formula	space group	case	method	remark	result
α-cristobalite SiO₂(101) at a hydroxyl coverage of 4.9 nm⁻² (one OH per silanol Si)	-	reaction O-H* + ZnMe2 → O-ZnMe* + CH4 (first ligand exchange), 1.63 nm² supercell	HSE06-D3(BJ)//r2SCAN+rVV10	-	post-reaction slab LUMO (vs. vacuum, any volatile product removed) -1.30 eV
RuSi	Pm-3m	in shear on (112) along [-1-11], other stresses relaxed	RPBE	not checked against measurements; in r2SCAN an instability sets in before the peak	engineering shear strain at peak shear stress 21 %
a-InGaZnO (In:Ga:Zn = 1:4:1)	-	Zn atom (bonded to 5 O; to 4 O without the defect; 2.47 Å from the defect) at interstitial H (charge -1; as a hydroxyl; nearest metals Ga at 2.5 Å, Zn at 2.5 Å, Ga at 2.5 Å, Ga at 2.5 Å and Ga at 2.7 Å)	HSE06 on r2SCAN geometries	such values missed their lab check; a learned potential made the glass; metals trap two of the electrons, and in HSE06 such forms are almost never as stable as charge +1; includes a lasting rearrangement of the glass	electric quadrupole interaction constant C_Q(⁶⁷Zn) -15.5 MHz
a-InGaZnO (In:Ga:Zn = 3:1:1)	-	Zn atom (bonded to 4 O at 1.96 to 2.12 Å), defect-free, melt-quenched sample 8	DFT (r2SCAN)	such values missed their lab check; a learned potential made the glass; the sign means little, as η is near 1	electric quadrupole interaction constant C_Q(⁶⁷Zn) 17.7 MHz; quadrupole asymmetry parameter η 0.94
the reaction SiI2N(CH3)2* → SiIN(CH3)2* + I* on Si/Ti-terminated C54-TiSi2(131) (axes a < b < c)	-	-	rev-vdW-DF2	not checked against measurements; an adsorbate has partly split; a bond is so stretched that an adsorbate may be little more than its pieces	energy of reaction with all species adsorbed separately -1.32 eV
an N dangling bond (backed by two Si and one Ga) with added F near the interface of Si3N4 on the polar faces of Al0.25Ga0.75N	-	1.1 Å into the amorphous Si3N4 from interface 1, the metal face, (0001), of Al0.25Ga0.75N against Si3N4	HISS	one site in one model; the site was built around H, so may be tight; a lower structure may be missing; a nearby site is lower; a lower state of another sort isn't counted; not checked against measurements	detachment energy of fluorine as a free atom, with the charge state staying at 0 0.63 eV
CoSi2	Fm-3m	Os on Co's site, rich limits set by the pure elements or spontaneous vacancies, ignoring other compounds	optB86b-vdW on r2SCAN geometries	not checked against measurements	Os impurity formation energy in the Co-rich limit, referenced to bulk Os 1.43 eV; Os impurity formation energy in the Si-rich limit, referenced to bulk Os 0.09 eV
a-In-Ga-O (cation ratio In:Ga = 2:1)	-	O atom (bonded to 3 In and 1 Ga at 1.89 to 2.32 Å), defect-free, melt-quenched sample 3	DFT (r2SCAN)	such values missed their lab check; a learned potential made the glass	nuclear quadrupole coupling constant C_Q of ¹⁷O 2.55 MHz; quadrupole asymmetry parameter η 0.34
oxygen vacancy near the a-La₂O₃/a-SiO₂ interface	-	1.2 Å into the amorphous SiO2 from interface 1, total charge 0, reaction: Si-Si + HF → Si-F + H-Si	RPBE	one path at one site in one model; may include a change elsewhere in the stack; not checked against measurements	energy of the initial state with respect to the neutral site plus free HF -0.09 eV; transition-state energy relative to the isolated neutral site and gas-phase HF 1.33 eV
wurtzite GaN	P63mc	Li on Ga's site next to Sn on Ga's site, charge -1, Cs symmetry, local vibrational mode: the 4th highest of 9, in a phonon gap	DFT (r2SCAN)	-	kinetic energy distribution (KED) fraction for the Li atom in the defect 0.53; fraction of the mode's kinetic energy on an N atom 2.00 Å from the defect's Li (larger fraction of 2 such atoms) 0.17; mode kinetic energy fraction on N at 2.00 Å from the defect Li atom (lower value of 2 such neighbors) 0.11; fractional contribution to the kinetic energy of the mode from one nitrogen atom located 2.04 Å from the defect lithium 0.05; inclination to the c axis of the motion of the lithium atom in the defect 65 °
fourth transition state in the aqueous cleavage of the Zr-O bond of ZrF3-OSi(OH)3 (a cluster model of a silicate of Zr) by HF2⁻	-	3 further explicit waters, etchant at 1 mol/L, a path on which the metal first binds the new group; at this point: Zr-O breaks	B3LYP-D4/C-PCM	-	d(Zr–O) for the bond to the leaving group 2.769 Å; magnitude of the imaginary wavenumber 69 1/cm
O-covered Mo(110) (0.50 ML, threefold sites, 2×1)	-	C atom (in C4H10AlO; bonded to 3 H and Al) of reacted AlMe2(OiPr) (split into C4H10AlO (on Mo and O) and CH3 (on Mo)), coverage 0.89 × 10¹⁴ cm⁻²	RPBE ΔSCF on r2SCAN+rVV10 geometries	not checked against measurements; other products may be lower; the hole is probably overscreened in this small cell	C 1s CLS (reference: C bonded to 3 H and Al in gas-phase Al(CH3)2(OiPr), work function φ of the adsorbate-free surface added) -0.23 eV